Computed values

1. Li3VH6 in R-3: r2SCAN meta-GGA site magnetic moment (max.) 1.28 Bohr magnetons, J_s 0.00 T, energy advantage of parallel spin alignment over the best alternative arrangement -2 meV per magnetic atom
2. K2MnTiCl6 in Pmc21: r²SCAN+U+rVV10 site magnetic moment (max.) 4.46 Bohr magnetons, J_s 0.00 T, energy advantage of parallel spin alignment over the best alternative arrangement -63 meV per magnetic atom
3. MnIr in P63/mmc: DFT (PBE) site magnetic moment (max.) 2.92 Bohr magnetons, J_s 0.00 T, magnitude of the spin polarization at the Fermi level 0.0 %, energy advantage of parallel spin alignment over the best alternative arrangement -197 meV per magnetic atom
4. monoclinic Cr2FeSe4 in C2/m, monoclinic: r²SCAN+rVV10 site magnetic moment (max.) 3.38 Bohr magnetons, J_s 0.00 T, energy advantage of parallel spin alignment over the best alternative arrangement -32 meV per magnetic atom [observed: ordered moment = 3.4 μB (monoclinic, for Fe, neutron diffraction)]
5. hexagonal FeTh2P2 in P6_3/mmc, hexagonal: r²SCAN+rVV10 (remark: the magnetic order is undecided) site magnetic moment (max.) 1.98 Bohr magnetons, J_s 0.16 T, magnitude of the spin polarization at the Fermi level 35 %, energy advantage of parallel spin alignment over the best alternative arrangement 2.6 meV per magnetic atom
6. Gd5Ag2Au8In5 in I4/mmm: r2SCAN meta-GGA site magnetic moment (max.) 7.09 Bohr magnetons, J_s 0.59 T, magnitude of the spin polarization at the Fermi level 16 %, energy advantage of parallel spin alignment over the best alternative arrangement -1 meV per magnetic atom
7. trigonal SnEu3I8 in P-3m1, trigonal: r²SCAN+rVV10 (remark: the magnetic order is undecided) site magnetic moment (max.) 6.93 Bohr magnetons, J_s 0.48 T, energy advantage of parallel spin alignment over the best alternative arrangement 0.0 meV per magnetic atom
8. monoclinic WFeCl5 in C2/m, monoclinic: r²SCAN+U+rVV10 site magnetic moment (max.) 3.59 Bohr magnetons, J_s 0.49 T